DFT results

Task: estimate the r2SCAN+rVV10 on rescaled rev-vdW-DF2 geometries result for tantalum incorporated at one Al lattice site 4.0 Å beneath the Al₃Ta(110) surface (Al-terminated) (remark: the same calculation in rev-vdW-DF2 missed its lab check on pure metals).
Answer: reaction energy ΔE for host + Ta(s) → Ta-substituted host + Al(s) 0.99 eV

Q: What does HSE06 give for an O vacancy holding one H in amorphous In-Zn oxide (In:Zn = 1:5) (mean over 7 sites with 4 Zn around the site) (remark: a learned potential made the glass; not checked against measurements; leaves out levels buried in the valence band; some of its traps are shallow in r2SCAN, and may ionise in a larger cell)?
A: The filled Kohn-Sham defect level relative to the conduction band minimum, charge -1 is -0.42 eV.